Simulation summary

At the PET-OMat-S (machine-learned potential) level, PdCo4Mn5 (P4/mmm, No. 123) shows a K_0 of 189 GPa.